Simulation summary

At the r2SCAN on r2SCAN+rVV10 geometries level, a P atom (in Cl2P; bonded to 2 Cl, and to Ti of the surface) of reacted PCl3 (split into Cl2P (on Ti) and Cl (on Ti)) on clean (100)-oriented TiN surface (adsorption density 0.86 nm⁻²) (remark: other products may be lower) shows a ground-state Bader charge of P of 0.49 e, a Bader charge on P in the core-hole state, including the charge of the hole of 0.09 e and a core-hole-induced increase in the adsorbate's Bader electron count (overestimates CT) of 1.04.
At the r2SCAN (VASP) level, P replacing Ag at the coherent twin interface with (111) twin plane in silver (Fm-3m, #225) shows a Bader charge of P at the site nearest the fault plane of -0.5 e, a distance from P on the site closest to the fault plane to its nearest Ag neighbor of 2.889 Å, an off-center displacement of P at the site closest to the fault plane of 0.00 Å, a QTAIM charge of P at a site remote from the fault of -0.5 e, a shortest nearest-neighbour distance d(P–Ag) at a site remote from the fault of 2.894 Å and an off-center displacement of P far from the fault of 0.00 Å.